Computed values

| compound | space group | case | method | remark | magnetization M [μB/atom] |
|---|---|---|---|---|---|
| MnNiF$_6$ | R$\bar{3}$ | (11$\bar{2}$0) slab, 12.4 Å thick film | LDA+U | - | 0.62 |
| stannite CFTS | - | (100) slab, 5.4 Å thick film | r²SCAN | not the ground state | 0.50 |
| Np$_2$O$_2$IBr | Imma | - | rMS-RPBEl | - | 1.33 |
| PdNi$_3$ | R$\bar{3}$m | (10$\bar{1}$0) slab, 5.2 Å thick film | HSE06 | - | 0.84 |
| Cs$_4$IrO$_4$ | C2/m | (010) slab, 10.0 Å thick film | PBEsol | - | 0.32 |
| Sc$_2$Fe$_2$CSn$_2$ | C2/m | (010) slab, 8.4 Å thick film | PBEsol | - | 0.35 |
| Ti$_2$V$_2$W$_3$ | R$\bar{3}$m | (10$\bar{1}$1) slab, 7.5 Å thick film | PBEsol | - | 0.26 |
| PtNi$_2$ | C2/m | (100) slab, 15.4 Å thick film | r²SCAN+rVV10 | - | 0.73 |